Computed values

the gas-phase ion-pair formation e⁻ + SnMeI3 → SnMeI2⁺ + I⁻ + e⁻ was studied in ωB97M-V//ωB97X-D3(BJ) (remark: not checked against measurements), where its thermochemical threshold energy at 0 K equals 6.84 eV. Within HSE06 hybrid DFT, N on O's site in amorphous In-Ga-Zn oxide (In:Ga:Zn = 1:3:2) (at an O site originally bonded to Ga at 1.85 Å, Ga at 1.87 Å, Ga at 1.89 Å) (remark: a learned potential made the glass; not checked against measurements, and a related check on crystals missed; one site in one model) is found to have a transition level above valence band (+1/-1) of 1.34 eV. Within r2SCAN meta-GGA, a free-standing 1.17 nm thick (10-10) film of Ru (P63/mmc) (10 atomic layers, both faces Ru-terminated and cut 0.78 Å above the next layer) (remark: magnetic here, unlike the bulk, perhaps spuriously; functionals differ widely on its moments) is found to have a density of states at the Fermi level of 0.943 states/(eV atom). Within RPBE, a Co antisite on the Si site (Co_Si) in cobalt disilicide (CoSi2) (#225) is found to have a local magnetic moment of the Co defect atom along the cell's of 1.24 μB. Within LAK on r2SCAN geometries, an O atom (bonded to 1 In and 3 Zn; 3.81 Å from the defect) at an O vacancy (charge 0; the missing O was bonded to 1 In, 1 Ga and 1 Zn; nearest metals Ga at 1.6 Å, In at 1.8 Å, Zn at 1.9 Å, Zn at 3.1 Å and Zn at 3.1 Å) in underdense amorphous InGaZnO4 of density 5.53 g/cm³ (remark: such values missed their lab check; a learned potential made the glass; includes a lasting rearrangement of the glass) is found to have a quadrupole coupling C_Q of ¹⁷O of -3.56 MHz. Within r2SCAN meta-GGA, interstitial Si (Si_i) in ferroelectric lithium tantalate (#161) (remark: the guest may have taken a host atom's site) is found to have a Bader charge of the Si atom (defect charge +4) of 3.31 e. A Ga atom (neighbours O at 1.83, 1.85 and 1.89 Å; H at 1.61 Å; nearest metal Ga at 2.98 Å; 1.61 Å from the defect) at an O vacancy holding one H (charge +1; as H on metal; the missing O was bonded to 1 In, 2 Ga and 1 Zn; nearest metals Ga at 1.8 Å, In at 2.0 Å, Ga at 2.5 Å, Zn at 2.6 Å and Ga at 3.7 Å) in amorphous 1:2:1 indium-gallium-zinc oxide was studied in r2SCAN meta-GGA (remark: not checked against measurements; a learned potential made the glass; without the cell's charged background, about 0.2 eV higher per unit of positive charge; with the core hole its sign may differ), where its initial-state Ga 1s binding-energy shift (relative to its element's mean in the defect-free film) equals 0.12 eV and its initial-state Ga 1s binding-energy shift (relative to the same atom without the defect) equals 0.39 eV. The etch step F2(g) → F (on a further H) + F (on the site's own Si), with the surface's Si-Si (the named bond) and Si-H parted, which frees HF (the first reaction of F2 near the Si-Si back bond of (*Si)(*SiH)2SiF) on Si(110), with one H on each top Si atom (1.25 nm² cell) was studied in HSE06-D3(BJ)//r2SCAN+rVV10 (remark: not checked against measurements), where its reaction energy (from the separated reactants to the product) equals -5.93 eV. Within ωB97M(2)//PBE0-D3(BJ), the gas-phase reaction Zn(OtBu)2 + H2S → Zn(OtBu)(SH) + tBuOH (remark: not checked against measurements) is found to have a reaction enthalpy at 298 K of -51.2 kJ/mol. Within r2SCAN + harmonic transition-state theory, near-interface O vacancy in Si4O5N2/Si(001) (0.3 Å into the amorphous Si4O5N2 from interface 1, total charge 0, reaction: Si-Si + HF → Si-F + H-Si) (remark: one path at one site in one model; the reactants have a lower arrangement; only H's modes are counted; no tunnelling; not checked against measurements) is found to have a kinetic isotope effect on the forward rate, hydrogen over deuterium (at 125 °C) of 3.3 and a kinetic isotope effect on the forward rate, hydrogen over deuterium (at 400 °C) of 2.2. Within B2GP-PLYP-D3(BJ)//ωB97X-D3(BJ), dissociative electron ionization of gaseous Ir(OAc) to rearranged OAc⁺ + Ir + 2e⁻ (remark: not checked against measurements; a ground state's spin is unsure) is found to have a thermochemical threshold energy at 0 K of 10.68 eV. the reactant complex (MoO2Br2 + Si(NH2)4 → MoO(NHSi(NH2)3)(OH)Br2, gas phase) (singlet; second reactant: a molecular model of an amino group; surface modeled: silicon nitride) was studied in PBE0-D3(BJ)//ωB97X-D3(BJ) (remark: not checked against measurements), where its enthalpy at 298 K relative to the separated reactants equals -104.4 kJ/mol. Within HSE06 hybrid DFT, a C atom (bonded to 3 Si at 1.78 to 1.79 Å; 0.0 Å from the defect's centre; 0.2 Å into the 4H-SiC from the interface) at a C dangling bond (backed by three Si) (charge -1; 0.2 Å into the 4H-SiC from the interface) in a stack of SiO2/4H-SiC(1-100) (remark: one small model of the interface) is found to have an intrinsic-atomic-orbital (IAO) charge of C (ground state) of -1.21 e. Interstitial Cu (Cu_i) in tantalum metal (Ta) (#136) was studied in RPBE on r2SCAN geometries (remark: not checked against measurements), where its solution energy (against bulk Cu) equals 2.46 eV. Within ωB97M-V//ωB97X-D3(BJ), the gas-phase DEA channel CF3CH2OCF2CHF2 + e⁻ → CHF2CF2OCH2⁻ + CF3 (parent molecule: 1,1,2,2-tetrafluoroethyl 2,2,2-trifluoroethyl ether) (remark: not checked against measurements) is found to have a thermochemical threshold energy at 0 K of 3.02 eV. Within HSE06 (partly with r2SCAN force constants) + T-matrix, interstitial Cl (Cl_i) in diamond (carbon) (in the q = -1 charge state) (remark: not checked against measurements; from a small supercell, whose images affect the defect strongly) is found to have a resonant phonon-scattering frequency of 7.8 THz. the CH3CHOH/Mo(110) adsorption system was studied in r2SCAN+rVV10//rev-vdW-DF2 (remark: the same calculation in rev-vdW-DF2 missed its lab check), where its formation energy (against CH4(g), H2O(g) and H2(g)) equals 1.03 eV. Within r2SCAN+rVV10, Cl-covered Al(111) at a coverage of 14.5 Cl atoms/nm², starting from the clean surface (0.83 nm² slab cell) (remark: a rebuilt layer, which a real surface needn't reach) is found to have a mean Bader charge (added Cl bonded to 1 Al) of -0.81 e and a mean Cl-Al bond length (added Cl bonded to 1 Al) of 2.081 Å. Within harmonic transition-state theory on RPBE//rev-vdW-DF2, the reaction Si2H6* → 2 SiH3* on Rh(111) precovered with 9.9 Si per nm² (1.01 nm² cell) is found to have a log10 of the backward rate constant in s⁻¹ (300 °C, per site at unit coverages) of -4.1 and a log10 of the reaction probability per collision from the gas (300 °C) of -12.0. Within CCSD(T)//ωB97X-D3(BJ), the gas-phase dissociative ionization e⁻ + BCl3(OMe2) → BCl2(OMe2)⁺ + Cl + 2 e⁻ (remark: not checked against measurements) is found to have a thermochemical threshold energy at 0 K of 10.14 eV. H atom transfer from adsorbed SiH3N(CH3)2 to the Si-terminated Mo3Si(110) surface, leaving SiH2N(CH3)2* was studied in harmonic transition-state theory on rev-vdW-DF2 (remark: this method missed its lab check on barriers), where its log10 of the forward rate constant in s⁻¹ (200 °C) equals 10.7, its log10 of the forward rate constant in s⁻¹ (300 °C) equals 11.2, its log10 of the forward rate constant in s⁻¹ (400 °C) equals 11.5 and its log10 of the reaction probability per collision from the gas (300 °C) equals 0.0. the gas-phase dissociation AlMe(iBu) → Al(iBu) + CH3 was studied in ωB97M-V//ωB97X-D3(BJ) (remark: not checked against measurements), where its bond dissociation energy at 0 K equals 1.84 eV. an added Na atom in a-SiCN:H (H content 39 at.%) (charge state 0, ground-state site in each structural model, averaged over models) was studied in DD-PBE0 on r2SCAN geometries (remark: not checked against measurements; the glass is a bond-switching model; charge or spin leaves the guest in some cells; the glass settled further in some cells), where its solution energy (against a free Na atom) equals -0.31 eV. Within HSE06 on r2SCAN geometries, the metal with the most spin at interstitial H (charge 0; with a neutral H atom or a hole on O) in amorphous Ga-Zn oxide (Ga:Zn = 1:5) (remark: a learned potential made the glass; the isotropic part lacks core polarization; such forms are almost never the stable ones; some sites aren't minima in HSE06; some sites ionize in HSE06) is found to have an isotropic ⁶⁷Zn hyperfine coupling (mean over 9 sites where that is Zn) of -45.0 MHz, an isotropic ⁶⁷Zn hyperfine coupling (lowest of 9 sites where that is Zn) of -88.0 MHz, an isotropic ⁶⁷Zn hyperfine coupling (highest of 9 sites where that is Zn) of 4.0 MHz, a scatter (1σ) of the isotropic ⁶⁷Zn hyperfine coupling (over 9 sites where that is Zn) of 31 MHz, an isotropic ⁶⁷Zn hyperfine coupling (mean over the 3 sites where it's bonded to 3 O and 1 H) of -27.0 MHz and an isotropic ⁶⁷Zn hyperfine coupling (mean over the 6 sites where it's bonded to 4 O and 1 H) of -55.0 MHz.